DFT results

crystal; space group; method; result
KNaGa2Si2; P4mm; HSEsol; calculated band gap 0.00 eV
Ti3GaC2 MAX phase; -; HSE06; volume 12.3 Å³/atom
TiMoSi; P4/nmm; MS2; density of states within about 0.2 eV of the Fermi level 0.633 states/eV per atom
ordered In1.5Al1.5NAs2; P3m1; HSE06; lowest optical phonon at the zone centre (negative if imaginary) -65.78 cm⁻¹